## ordered In0.5Al0.5Se(110) slab (No. 140)
r²SCAN+rVV10 results
work function: 4.63 eV

## MnNi5P(112) slab (No. 123)
DFT-r2SCAN results
work function: 4.81 eV

## AuGeTe(010) slab (No. 31)
r²SCAN+D4 results
work function: 4.72 eV

## LaPd5(21-31) slab (No. 191)
DFT-r2SCAN results
work function: 4.27 eV

## NiAs-type zirconium monotelluride(20-21) slab
DFT-r2SCAN results
work function: 3.57 eV

## La2MgAl7(111) slab (No. 115)
DFT-r2SCAN results
work function: 3.84 eV

## LaPd3Pt2(041) slab (No. 65)
DFT (LDA) results
work function: 4.50 eV

## HfTaN2(100) slab (No. 123)
r²SCAN+rVV10 results
work function: 2.84 eV

## Ti6AlSb(221) slab (No. 200)
DFT-PBEsol results
work function: 3.84 eV

## Mg2Pd5Sn(041) slab (No. 55)
DFT-r2SCAN results
work function: 4.47 eV

## ThIr2Si2(103) slab (No. 129)
DFT-r2SCAN results
work function: 4.12 eV

## Sc3V2Si3 (P63/mcm), (10-10) surface
DFT-r2SCAN results
work function: 3.29 eV

## Ca2RhZn6(21-30) slab (No. 164)
DFT-r2SCAN results
work function: 3.27 eV

## RuCuBe2 (P4/mmm), (110) surface
DFT-r2SCAN results
work function: 4.76 eV

## Pr2MgSb4 (P-4m2), (112) surface
r²SCAN+rVV10 results
work function: 4.40 eV

## NbV2C2(01-18) slab (No. 166)
DFT-r2SCAN results
work function: 3.77 eV

## YCu2Te3(20-1) slab (No. 12)
r²SCAN+rVV10 results
work function: 4.90 eV

## bcc chromium metal(110) slab
DFT-r2SCAN results
work function: 4.67 eV
experiment: Cr (bcc, Im-3m): work function = 4.6 eV

## Ac2Ir(101) slab (No. 62)
DFT-r2SCAN results
work function: 2.64 eV

## ThNi4B(11-22) slab (No. 191), no spin
DFT-r2SCAN results
work function: 3.79 eV

## LaMg2Si2(112) slab (No. 123)
DFT-r2SCAN results
work function: 3.60 eV

## Hf4NbN5(01-18) slab (No. 166)
DFT-r2SCAN results
work function: 3.41 eV

## Co2HfGa(331) slab (No. 225)
DFT-r2SCAN results
work function: 3.88 eV

## Zr2Cu2In (P42/mnm), (101) surface
DFT-r2SCAN results
work function: 4.13 eV